First-principles data

Compound, Symmetry, System, experimental value, Theory, Remark, E_vac − E_CBM [eV]
(100) ordered Cd0.2Hg0.8S0.4Se0.6 surface, "Imm2, #44", thickness t = 8.5 Å, -, HSE06, -, 4.55
InGaAs2, P-4m2, "(100) surface, 18.7 Å film", -, r²SCAN, -, 4.22
Bi4SeTe5, C2/m, "(010) surface, 8.7 Å film", -, HSE12, -, 4.66
(010) BaSI surface, "C2/m, #12", thickness t = 6.4 Å, -, HSEsol+SOC, -, 2.17
(110) nickel(II) molybdate surface, "Cmcm, #63", thickness t = 14.1 Å, -, optB88-vdW, doubtful, 4.98
NaSrBi, -, "film with its surfaces parallel to the (10-10) planes, film thickness ~7 Å, plane indexed on the ordered lattice", -, LDA, -, 3.21
dibismuth tritelluride, "R3m, #160", "two-dimensional crystal, 2 layers thick", Bi2Te3 (R-3m): electron affinity = 5.2 eV, rVV10, doubtful, 4.79
CdAlCl4, "P-1, #2", "two-dimensional crystal, layer number N = 1", -, r2SCAN+D3(BJ), -, 3.09
(001) BaHfSe3 surface, "Cmcm, #63", thickness t = 10.4 Å, -, WC, -, 3.55
(100) magnesium selenate surface, "I-4, #82", thickness t = 5.4 Å, -, N12-SX, -, 3.73
BaGa3, P63/mmc, "(10-11) surface, 3.6 Å film", -, r²SCAN, -, 3.64
(111) dicesium uranium hexabromide surface, "Fm-3m, #225", thickness t = 6.4 Å, -, HSE06, -, 3.17
PbAt2, "P6_3mc, #186", "two-dimensional crystal, 4 layers thick", -, LDA, -, 4.40
(110) SrGeN2 surface, "I-42d, #122", thickness t = 8.0 Å, -, TASK, -, 0.77
(100) K2NaNbO4 surface, "I-4, #82", thickness t = 8.6 Å, -, HSE12s, -, 1.02
(010) ordered Cd0.8Hg0.2S0.6Se0.4 surface, "Imm2, #44", thickness t = 10.5 Å, -, TM, -, 4.55